Calculated properties

At the HSE level, an O vacancy with added SH near the interface of amorphous Al$_{2}$O$_{3}$ on amorphous InGaZnO$_{4}$ (0.6 Å into the amorphous Al2O3 from interface 1) (remark: one site in one model; shallow levels aren't counted; the passivant doesn't stay bonded at the defect; includes a wider rearrangement of the stack) shows a thermodynamically stable charge state with E$_{F}$ at the valence band maximum of amorphous InGaZnO$_{4}$ of 4 e and a q at E$_{F}$ = E$_{CBM}$ of amorphous InGaZnO$_{4}$ of 1 e.
According to HSE, V_O–H complex near the a-SiO$_{2}$/a-InGaZnO$_{4}$ interface, model 2 (0.5 Å into the amorphous InGaZnO4 from interface 1) (remark: one site in one model; shallow levels aren't counted; the passivant doesn't stay bonded at the defect; includes a wider rearrangement of the stack) has a thermodynamically stable charge state with E$_{F}$ at the valence band maximum of amorphous InGaZnO$_{4}$ of 3 e and a q at E$_{F}$ = E$_{CBM}$ of amorphous InGaZnO$_{4}$ of 1 e.